1. rock salt yttrium nitride, under biaxial strain of -1.6% in the (001) plane: SCAN energy relative to the unstrained cell 8.314 meV/atom, mean in-plane stress, positive in tension -6.808 GPa
2. monoclinic gallium oxide, under biaxial strain of -1% in the (100) plane: GFN1-xTB (tight binding) energy relative to the unstrained cell 1.114 meV/atom, mean in-plane stress, positive in tension -1.504 GPa
3. Zn2SSe (P3m1), ε_[11-20] = +3%, uniaxial: AM05 energy relative to the unstrained cell 4.619 meV/atom, uniaxial stress, positive in tension 2.421 GPa
4. MoSi4C5 (P3m1), ε_[0001] = +3%, uniaxial: MACE-MPA-0 (machine-learned potential) energy relative to the unstrained cell 11.90 meV/atom, uniaxial stress, positive in tension 11.84 GPa
5. BiNa2SbO6 (R3), (0001) biaxial strain, ε∥ = +1%, ε⊥ = 0: PET-OMat-S (machine-learned potential) energy relative to the unstrained cell 2.122 meV/atom, mean in-plane stress, positive in tension 2.317 GPa
6. Bi4SeTe5, sheet, +3.6% uniaxial strain in its plane, at right angles to a shortest lattice vector: PET-OMAD-S+D3(BJ) (machine-learned potential) energy relative to the unstrained cell 5.387 meV/atom, uniaxial stress, positive in tension 1.519 N/m
7. Pt5Ca (P6/mmm), under biaxial strain of -2% in the (11-20) plane: PET-OMat-S (machine-learned potential) energy relative to the unstrained cell 13.47 meV/atom, mean in-plane stress, positive in tension -5.845 GPa
8. ZnMgO2 (Pmn2_1), under biaxial strain of -1% in the (001) plane: rigid-ion Morse (force field) energy relative to the unstrained cell 1.169 meV/atom, mean in-plane stress, positive in tension -1.620 GPa
9. Co2CuAl2 (R-3m), -2.4% biaxial strain in the (0001) plane: EAM (force field) energy relative to the unstrained cell 8.275 meV/atom, mean in-plane stress, positive in tension -4.463 GPa
10. Hg3CdSTe3 (Pmm2), ε_[100] = +0.75%, uniaxial: DFT-PBE energy relative to the unstrained cell 0.210 meV/atom, uniaxial stress, positive in tension 0.281 GPa
11. SnGe (R-3m), under biaxial strain of +2% in the (0001) plane: PET-MAD-S 1.6 (machine-learned potential) energy relative to the unstrained cell 5.864 meV/atom, mean in-plane stress, positive in tension 1.600 GPa
12. ZrHfBa2O6 (Fm-3m), under biaxial strain of -3% in the (001) plane: SevenNet-l3i5 (machine-learned potential) energy relative to the unstrained cell 31.38 meV/atom, mean in-plane stress, positive in tension -11.81 GPa
13. SnZrS4, nanosheet, uniaxial strain of +2.4% in the sheet plane, transverse to the shortest primitive vector, no Poisson relaxation: rev-vdW-DF2 energy relative to the unstrained cell 3.904 meV/atom, uniaxial stress, positive in tension 1.287 N/m
14. HfO2 (Pca21), -2.4% uniaxial strain along [010]: DFT-PBE energy relative to the unstrained cell 6.710 meV/atom, uniaxial stress, positive in tension -7.542 GPa
15. Mo2W3 (C2/m), under biaxial strain of +2% in the (010) plane: PET-OMAD-S (machine-learned potential) energy relative to the unstrained cell 15.91 meV/atom, mean in-plane stress, positive in tension 7.921 GPa
16. delta-GaSe (P63mc), +1.5% biaxial strain in the (0001) plane: MACE-MPA-0+D3(BJ) (machine-learned potential) energy relative to the unstrained cell 3.616 meV/atom, mean in-plane stress, positive in tension 1.516 GPa
17. A15 trivanadium silicide (Pm-3n), under biaxial strain of +1.5% in the (001) plane: DFT-PBEsol energy relative to the unstrained cell 3.205 meV/atom, mean in-plane stress, positive in tension 4.090 GPa
18. CsAg2In2As3 (P-4m2), +0.75% biaxial strain in the (001) plane: SevenNet-0 (machine-learned potential) energy relative to the unstrained cell 0.322 meV/atom, mean in-plane stress, positive in tension 0.248 GPa
19. MoHfN2 (P-3m1), under biaxial strain of -4.5% in the (0001) plane: PET-OMat-S (machine-learned potential) energy relative to the unstrained cell 55.54 meV/atom, mean in-plane stress, positive in tension -21.23 GPa
20. ideal β-cristobalite GeO2 (Fd-3m), +2% biaxial strain in the (110) plane: PET-OMat-S (machine-learned potential) energy relative to the unstrained cell 8.905 meV/atom, mean in-plane stress, positive in tension 3.336 GPa
21. CdMg3O4 (Pm-3m), under biaxial strain of -1% in the (110) plane: DFT-PBEsol energy relative to the unstrained cell 2.310 meV/atom, mean in-plane stress, positive in tension -3.197 GPa
22. VTi2Hf2N5 (R-3m), ε_[11-20] = -1.5%, uniaxial: PET-OMAD-S (machine-learned potential) energy relative to the unstrained cell 2.392 meV/atom, uniaxial stress, positive in tension -5.112 GPa
23. rock-salt CaSe (Fm-3m), +2.4% uniaxial strain along [111], other dimensions held: DFT (LDA) energy relative to the unstrained cell 4.251 meV/atom, uniaxial stress, positive in tension 2.282 GPa
24. Al2GaScO6 (R3), ε_[0001] = +1.5%, uniaxial: MACE-MPA-0 (machine-learned potential) energy relative to the unstrained cell 1.668 meV/atom, uniaxial stress, positive in tension 3.683 GPa